Calculated properties

Al4Sb3As (P-43m); PET-OMat-S+D3(BJ) (machine-learned potential); bulk modulus K 58 GPa
Zr3S4Te2 (P-3m1, #164); rVV10; bulk modulus K 34 GPa
YGaCO (R-3m, #166); HSE12; bulk modulus K 164 GPa
Y-Sc-Ag-In compound YScAgIn (F-43m, #216); DFT (PBEsol); bulk modulus K 76 GPa
V-Ir-Al compound VIrAl2 (P4/mmm, #123); PET-OMAD-S (machine-learned potential); bulk modulus K 175 GPa
barium platinum tungsten oxide BaPtWO6 (P312, #149); PET-OMat-S (machine-learned potential); bulk modulus K 87 GPa
Ga4Al2PSb5 (P3m1, #156); SevenNet-0 (machine-learned potential); bulk modulus K 45 GPa
iron thallium germanide Fe6TlGe (P4/mmm, #123); DFT (PBEsol); bulk modulus K 187 GPa
Rb2SeCl6 (Fm-3m, #225); DFT (PBEsol); bulk modulus K 14 GPa
Cs2PuBr3Cl3 (P1, #1); PET-OMat-S (machine-learned potential); bulk modulus K 7 GPa
Y2Cu2GeSn (P-6m2, #187); SevenNet-l3i5 (machine-learned potential); bulk modulus K 79 GPa
Li3Ti3Ir3Sn2Si (Imm2, #44); DFT (PBEsol); bulk modulus K 162 GPa